Simulation summary

## ScGe2SbTe5 (P3m1), Mg-on-Sb substitution (Mg_Sb), 1 in 4
MACE-MPA-0 (machine-learned potential) results
remark: doubtful: it includes the strain energy of another functional's geometry
substitution energy: -1.38 eV

## ordered Cd0.6Hg0.4Te (Cm), In-on-Cd substitution (In_Cd) (site 3 of 3), 1 in 9
DFT (PBE) results
remark: doubtful
substitution energy: 0.56 eV

## AlB2-type ZrB2, Cl-on-B substitution (Cl_B), 1 in 16
DFT (PBE) results
substitution energy: 7.21 eV

## Ga2CS (R3m), Se-on-S substitution (Se_S), 1 in 7
PBE+D3(BJ) results
substitution energy: 0.59 eV

## Al4PAs2Sb (P-42m), Se substituting for P, 1 in 8
PBE+D3(BJ) results
remark: doubtful: it includes the strain energy of another functional's geometry
substitution energy: 0.35 eV

## tetragonal PbTiO3 (P4mm), In substituting for Pb, 1 in 6
r2SCAN meta-GGA results
remark: doubtful: it includes the strain energy of another functional's geometry
substitution energy: 0.92 eV

## MoRuAl4 (Cmmm), Pb-on-Al substitution (Pb_Al) (next to 9 Al, 2 Mo and 3 Ru), 1 in 24
RPBE results
remark: doubtful: it includes the strain energy of another functional's geometry
substitution energy: 1.97 eV

## ordered Ge0.875Si0.125 (P3m1), Mn-on-Si substitution (Mn_Si), 1 in 4
DFT (PBEsol) results
remark: doubtful
substitution energy: 1.76 eV

## MgGaAlO4 (Imma), Bi-on-Mg substitution (Bi_Mg), 1 in 4
PET-OMat-S (machine-learned potential) results
substitution energy: 6.67 eV

## W2Se3Te (Cm), Cr substituting for W (site 1 of 3), 1 in 8
r²SCAN+rVV10 results
remark: doubtful
substitution energy: 0.75 eV

## Mo3NbS4Se4 (P3m1), Br substituting for Se (site 1 of 4), 1 in 12
PET-OMAD-S (machine-learned potential) results
remark: doubtful: it includes the strain energy of another functional's geometry
substitution energy: 0.70 eV

## Cd3S2Se (Cm), Te-on-Se substitution (Te_Se) (site 1 of 2), 1 in 6
r²SCAN+D3(BJ)-ATM results
substitution energy: 0.61 eV

## Al3S4 (I41/amd), Ga substituting for Al (6-fold site), 1 in 12
DFT (PBE) results
remark: doubtful: it includes the strain energy of another functional's geometry
substitution energy: 0.59 eV

## CdZnSSe (P3m1), In-on-Cd substitution (In_Cd) (next to 1 S and 3 Se), 1 in 8
DFT-LDA results
remark: doubtful: it includes the strain energy of another functional's geometry
substitution energy: 0.84 eV

## In2Fe2CSe (P4mm), Cl substituting for Se, 1 in 4
PET-OMat-S (machine-learned potential) results
substitution energy: 0.67 eV

## ordered W0.75Mo0.25O3 (Pmm2), vanadium-on-W substitution (site 2 of 2), 1 in 6
DFT (PBEsol) results
remark: doubtful
substitution energy: 1.96 eV

## Ti2CN (P4/mmm), vanadium-on-Ti substitution (next to 4 C and 2 N), 1 in 16
r2SCAN meta-GGA results
remark: doubtful: it includes the strain energy of another functional's geometry
substitution energy: 1.25 eV

## Ag2Ga (P-62m), Cd-on-Ga substitution (Cd_Ga) (site 1 of 2), 1 in 9
r2SCAN meta-GGA results
substitution energy: -0.24 eV

## ordered Ge0.5Si0.5O2 (P-42_1m), Al-on-Ge substitution (Al_Ge), 1 in 4
MACE-MPA-0 (machine-learned potential) results
substitution energy: -2.52 eV

## InLiO (Cmmm), Mg-on-In substitution (Mg_In), under -0.8% of biaxial strain in the (110) plane (on the ordered crystal's own axes), 1 in 8
DFT (PBEsol) results
substitution energy: -1.17 eV

## WS2 (P6_3/mmc), Bi-on-S substitution (Bi_S), 1 in 16
PBE+D3(BJ) results
substitution energy: 3.02 eV

## ordered Hf0.5Zr0.5 (P-6m2), Y-on-Zr substitution (Y_Zr), 1 in 18
PET-OMat-S (machine-learned potential) results
substitution energy: 0.37 eV

## Ti4O5 (I4/m), F-on-O substitution (F_O) (5-fold site), 1 in 20
DFT (PBE) results
substitution energy: 1.37 eV

## InSb, Si-on-In substitution (Si_In), 1 in 16
PBE+D3(BJ) results
remark: doubtful: it includes the strain energy of another functional's geometry
substitution energy: 0.92 eV

## CaLaAlO4 (I4mm), Ge-on-Al substitution (Ge_Al), 1 in 5
r2SCAN meta-GGA results
substitution energy: 6.09 eV

## HfSSe (P3m1), P-on-S substitution (P_S), under +1.5% of biaxial strain in the (0001) plane, 1 in 9
DFT-LDA results
substitution energy: 2.38 eV

## Sc2InGaO6 (R3), Sn-on-Ga substitution (Sn_Ga), 1 in 4
PET-MAD-S 1.6 (machine-learned potential) results
substitution energy: 1.19 eV

## ordered In0.5Al0.5As (R3m), Pb-on-In substitution (Pb_In), under -1.2% of biaxial strain in the (0001) plane ({111} on the underlying cubic axes), 1 in 7
r2SCAN meta-GGA results
remark: doubtful: it includes the strain energy of another functional's geometry
substitution energy: 1.65 eV

## Al6AsP2Sb3 (Cm), Si substituting for As, 1 in 4
SevenNet-l3i5 (machine-learned potential) results
substitution energy: 1.37 eV

## ScGa2AlN4 (P-42m), Pb-on-Ga substitution (Pb_Ga), 1 in 8
PET-OMat-S+D3(BJ) (machine-learned potential) results
substitution energy: 3.15 eV

## MgS (P63mc), Cu substituting for Mg (site 1 of 2), 1 in 16
r2SCAN meta-GGA results
substitution energy: 3.67 eV

## MnSe (R-3m), Sb-on-Mn substitution (Sb_Mn), 1 in 14
vdW-DF results
remark: doubtful: it includes the strain energy of another functional's geometry
substitution energy: 2.34 eV